| compound | symmetry | functional | result |
|---|---|---|---|
| Pt3Mg2O8 | P63mc, No. 186 | r2SCAN | mass density 8.56 g/cm3; signed distance to the hull of all other phases (positive above) 25 meV/atom; crystal binding energy relative to isolated atoms 4.67 eV per atom |
| Lu7Te | Cmcm, No. 63 | r²SCAN+rVV10 | mass density 10.16 g/cm3; signed distance to the hull of all other phases (positive above) 13 meV/atom; crystal binding energy relative to isolated atoms 4.67 eV per atom; total density of states (TDOS) at E_F 0.95 per eV per atom |
| vacancy-ordered double perovskite ZrCs2Br6 | - | r²SCAN+rVV10 | mass density 4.43 g/cm3; signed distance to the hull of all other phases (positive above) -99 meV/atom; crystal binding energy relative to isolated atoms 3.75 eV per atom |
| Sc6MgS8 | R3m, No. 160 | r2SCAN | mass density 3.24 g/cm3; signed distance to the hull of all other phases (positive above) 20 meV/atom; crystal binding energy relative to isolated atoms 5.41 eV per atom; total density of states (TDOS) at E_F 0.29 per eV per atom |
| Rh3ThB2 | P6/mmm, No. 191 | r2SCAN | mass density 11.42 g/cm3; crystal binding energy relative to isolated atoms 6.53 eV per atom; total density of states (TDOS) at E_F 0.32 per eV per atom |
| InPdMg2 | P4/mmm, No. 123 | r²SCAN+rVV10 | mass density 6.12 g/cm3; signed distance to the hull of all other phases (positive above) 57 meV/atom; crystal binding energy relative to isolated atoms 3.07 eV per atom; total density of states (TDOS) at E_F 0.30 per eV per atom |
| ScFeSb | F-43m | r2SCAN | mass density 6.08 g/cm3; signed distance to the hull of all other phases (positive above) 340 meV/atom; crystal binding energy relative to isolated atoms 4.15 eV per atom; total density of states (TDOS) at E_F 0.39 per eV per atom |
| orthorhombic USrO4 | - | r2SCAN | mass density 7.22 g/cm3; signed distance to the hull of all other phases (positive above) 19 meV/atom; crystal binding energy relative to isolated atoms 6.54 eV per atom |